crystal & space group & system & theory & substitution energy [eV] \\
\hline
AuZnGa & P31m & Cu substituting for Au (next to 6 Ga and 3 Zn), 1 in 9 & DFT-PBEsol & 0.23 \\
Hf3ZrNb4N8 & P-6m2 & O substituting for N (next to 3 Hf and 3 Nb), 1 in 16 & r²SCAN+D3(BJ) & -1.14 \\